{"compound": "O diffusion along the Σ7 (321)[-111] symmetric tilt grain boundary in bcc Mo", "method": "r²SCAN", "remark": "this method missed its lab check", "E(substitutional O) − E(most stable O state there) [eV]": 1.24, "energy of the O interstitial relative to the lowest-energy O configuration there [eV]": 0.00}
{"compound": "O diffusion along the Σ13 (431)[-111] symmetric tilt grain boundary in fcc Cu", "method": "r²SCAN", "remark": "this method missed its lab check", "E(substitutional O) − E(most stable O state there) [eV]": 0.00, "energy of the O interstitial relative to the lowest-energy O configuration there [eV]": 0.16}
{"compound": "O diffusion along the coincidence interface of Ir(111) with Si-terminated 3C-SiC(111)", "system": "matched at 4:3 surface cells, rotated by 30°, SiC strained by 1.9% and 1.9%", "method": "r²SCAN", "remark": "this method missed its lab check; an idealized interface", "E(substitutional O) − E(most stable O state there) [eV]": 0.03, "energy of the O interstitial relative to the lowest-energy O configuration there [eV]": 0.00}
{"compound": "O diffusion along the Σ11 [1-10] symmetric tilt boundary with a (113) boundary plane in fcc Ir", "method": "PBEsol", "remark": "the same calculation in r2SCAN missed its lab check", "E(substitutional O) − E(most stable O state there) [eV]": 0.00, "energy of the O interstitial relative to the lowest-energy O configuration there [eV]": 0.51}